1. cubic ruthenium aluminide (space group #221), random substitution of aluminum by ruthenium, 24% of Al sites, equivalent to 11.8 per 100 total lattice sites: r²SCAN on PBEsol geometries (remark: run without spin, though such a defect may be magnetic) N(EF) 0.73 states/(eV atom)
2. pair of neutral Ar and V atoms in vacuum, lowest state found, impact parameter b = 0, vs. Ecm: scalar-relativistic MP2 (remark: not checked against measurements) r_min(E = 1 eV) 2.096 Å, r_min(E = 3 eV) 1.842 Å, r_min(E = 10 eV) 1.542 Å, r_min(E = 30 eV) 1.249 Å, r_min(E = 100 eV) 0.936 Å, r_min(E = 300 eV) 0.709 Å